Simulation summary

Task: estimate the Boltzmann equation in r2SCAN result for trigonal Ca4Ta2O9 (space group P-3c1, No. 165).
Answer: Wigner coherence term as a fraction of the total lattice thermal conductivity at room temperature (r2SCAN, Boltzmann transport) 10.38 %, max-to-min anisotropy ratio of the phonon thermal conductivity at room temperature from r²SCAN BTE calculations 1.07, lowest principal lattice thermal conductivity at room temperature from the phonon Boltzmann equation with r2SCAN force constants 4.74 W/m-K, mean relative phonon linewidth at room temperature (BTE, r2SCAN) 2.03 % and mean phonon thermal conductivity at room temperature calculated with the r2SCAN functional 4.85 W/m-K